Computed values

MACE-MPA-0 (machine-learned potential) run on Ba4Zr2HfTiO12 (I4mm) finished: maximum phonon frequency at Γ (simulation cell) = 754.4 cm^-1, mixing energy relative to Ba2ZrTiO6 and Ba2ZrHfO6 in the P4mm structure = 10.55 meV/atom
LDA run on RbZnH3 (Pm-3m) finished: V/N = 11.3 A^3/atom
PET-OMAD-S (machine-learned potential) run on rocksalt MgS (Fm-3m), (001) facet, 13.1 Å film finished: surface formation energy = 0.45 J m-2
PET-OMat-S (machine-learned potential) run on CoNiSi2 (Pmm2), (110) facet, 6.6 Å film finished: surface formation energy = 1.18 J m-2
PBE run on In5As3Sb2 (Imm2), (100) surface, 9.0 Å film finished: surface formation energy = 0.38 J m-2
PBEsol run on Zn6SSe5 (P3m1), neutral Se vacancy (V(Se)) (site 2 of 5), 36-atom cell, from the pure elements finished: energy of formation = 3.55 eV
PBE run on K4I3Cl (Pm-3m), neutral K vacancy (V(K)) (next to 2 Cl and 4 I), 32-atom cell (remark: doubtful: the moment doesn't fit the electron count, so bands are partly filled on this k-mesh) finished: computed largest gap near E_F = 4.123 eV, computed occupied-unoccupied gap = 0.000 eV
PBE run on SnGe3 (P63mc) finished: electronic density of states near the Fermi level (within about 0.4 eV) = 0.099 states/eV per atom